DFT results

elpasolite-type Cs₂AgInF₆, species: Ag by HSEsol => energy to give off solid Ag 0.91 eV per Ag atom, first-step mass loss due to Ag release 9.0 %